Computed values

Task: estimate the HSE06-D3(BJ)//r2SCAN+rVV10 with a ωB97M-V cluster correction result for the etch step (*Si)Si(OH)3 + H2O(g) + H2O(g) → *SiH + H2O(g) + Si(OH)4(g) (H2O breaking the last Si-Si back bond, with a second H2O as the proton's relay; once the site has reacted with 2 H2O) on H-Si(110) surface with each top Si atom singly terminated (A$_{cell}$ = 1.25 nm²) (remark: r2SCAN+rVV10 missed its lab check on barriers; a lower path may exist; in some methods the barrier is that of a needless saddle; the relay never takes the proton).
Answer: activation barrier (from an intermediate) 1.34 eV, transition-state energy (relative to the separated reactants) 0.35 eV and overall barrier (largest rise from any state to a later one, desorption included) 1.34 eV

Task: estimate the rev-vdW-DF2//r2SCAN+rVV10 result for the reaction N-SiH2(NHtBu)* + H → N-SiH2* + tBuNH2 (ligand's removal by a hydrogen atom; following N-H* + SiH2(NHtBu)2 → N-SiH2(NHtBu)* + tBuNH2; the grafted Si is bonded to one NH of the surface) on β-Si3N4(0001) with 6.0 NH2 and 6.0 NH per nm² (1.50 nm² cell) (remark: not checked against measurements; the saddle covers only part of the step).
Answer: activation barrier (from the adsorbed state) 0.26 eV, transition-state energy (relative to the separated reactants) 0.11 eV and reverse barrier (from the adsorbed products) 0.35 eV

Q: What does HSE06-D3(BJ)//r2SCAN+rVV10 give for the reaction O-Pd(acac)* + N2H4 → O-Pd(NHNH2)* + Hacac (co-reactant's ligand exchange; following O-H* + Pd(acac)2 → O-Pd(acac)* + Hacac; the grafted Pd is bonded to one O and one OH of the surface) on α-cristobalite SiO$_2$(101) with a single-silanol surface concentration of 4.9 × 10¹⁴ cm⁻² (A$_{cell}$ = 1.63 nm²) (remark: r2SCAN+rVV10 missed its lab check on barriers; a barrierless path may exist)?
A: The activation barrier (from the adsorbed state) is 1.61 eV, the transition-state energy (relative to the separated reactants) is -0.11 eV and the reverse barrier (from the adsorbed products) is 0.00 eV.

Q: What does RPBE//r2SCAN+rVV10 give for the etch step (*Ge)2(*GeH)Ge(OH) + HF(g) + H2O(g) → (*Ge)(*GeH)GeF(OH) + *GeH + H2O(g) (HF breaking the Ge-Ge back bond, with H2O as the proton's relay) on Ge(100)-(2×1) fully covered by OH–Ge–Ge–H dimers, all oriented the same way within the row (at the Ge initially bonded to O at 1.80 Å and to Ge at 2.44, 2.45 and 2.52 Å, breaking its 2.44 Å bond, 1.28 nm² cell) (remark: r2SCAN+rVV10 missed its lab check on barriers; a higher saddle may lie on the way)?
A: The activation barrier (from the adsorbed state) is 2.15 eV, the transition-state energy (relative to the separated reactants) is 1.38 eV and the reverse barrier (from the adsorbed products) is 1.17 eV.